Calculated properties

AuGaTe2 [P-6m2] by PBE+D3(BJ) -> density of states N(E) averaged over approximately E_F ± 0.4 eV 0.481 states/eV per atom
MgHg2ZnSe4 [C2] by GGA-PBE (remark: doubtful: it includes the strain energy of another functional's geometry) -> E_f -0.6 eV per atom
MoSSe [P63mc] by PBE+D3(BJ) -> E_f -0.8 eV per atom
InBAs2 [P-4m2], +1.5% biaxial strain in the (001) plane by GGA-PBE -> length of lattice vector a 3.840 Å, c lattice constant 5.769 Å, D_calc 5.376 g/cm^3, average distance from each atom to its closest neighbor 2.318 Å, shortest center-to-vertex distance in the In coordination polyhedron 2.612 Å, maximum first-shell In–neighbour separation r_max 2.612 Å
AlSn [P-6m2], -4.5% uniaxial strain along [0001] by WC (remark: doubtful) -> mean Fermi speed 11.77 10⁵ m/s
hcp iron by GGA-PBE (remark: doubtful) -> density of states N(E) averaged over approximately E_F ± 0.2 eV 1.279 states/eV per atom, mean Fermi speed 3.515 10⁵ m/s
Cd2I3Cl [R-3m], +1.6% biaxial strain in the (0001) plane, other dimensions held by PBE+D3(BJ) -> conduction-band effective mass 0.48 m_0
strontium hafnate [Imma] by r²SCAN (remark: doubtful: it includes the strain energy of another functional's geometry) -> E_f -3.6 eV per atom; vs observed: SrHfO3 (Pnma): formation enthalpy -426.26 kcal/mol (298 K)
Zr2TaNbN4 [Pmm2], +1% biaxial strain in the (001) plane by PET-MAD-S 1.6 (machine-learned potential) -> mean atomic volume 11 A^3/atom
VSi3C4 [P3m1] by GGA-PBEsol -> density of states N(E) averaged over approximately E_F ± 0.2 eV 0.286 states/eV per atom, spin polarisation of the electronic states near the Fermi level -24.77 %, largest single-site spin moment (m_max) 0.398 Bohr magnetons
CdSnCuO3 [Pmm2] by MACE-MPA-0 (machine-learned potential) -> lowest optical-branch frequency at the BZ center (negative for an imaginary mode) 29.48 cm^-1
BaScInSi2 [Cmmm], +2.4% biaxial strain in the (001) plane by GGA-PBE -> maximum first-shell Sc–neighbour separation r_max 2.838 Å, out-of-plane strain normal to (001) -3.517 %